Simulation summary

| Compound | Space group | Case | Method | Remark | Density of states within about 0.2 eV of the Fermi energy [states/eV per atom] |
|---|---|---|---|---|---|
| TiCrC2 | No. 166 | (11-20) surface plane, 5.9 Å film | r2SCAN | doubtful | 0.540 |
| D1a MoNi4 | - | (110) surface plane, 12.2 Å film | WC | - | 1.178 |